Calculated properties

With Boltzmann equation in r²SCAN+rVV10, we obtain for rhombohedral Bi2Te3 [R-3m] a Wigner coherence term as a fraction of the total lattice thermal conductivity at 300 K (r2SCAN, Boltzmann transport) of 5.00 %, a lattice thermal conductivity anisotropy ratio κ_max/κ_min at 300 K (BTE, r2SCAN) of 2.99, a r2SCAN BTE phonon thermal conductivity κph in the direction of poorest heat conduction at 300 K of 0.74 W/m·K, a mean relative phonon linewidth at 300 K (BTE, r2SCAN) of 2.10 % and a lattice thermal conductivity (κxx + κyy + κzz)/3 at 300 K (r2SCAN, BTE) of 1.72 W/m·K. In experiments on it, the thermal conductivity is 2 W/(m K) (bulk).

Calculations on CaMgBi₂ intermetallic [P4/nmm] with r²SCAN+rVV10 yield an incompressibility of 37 GPa.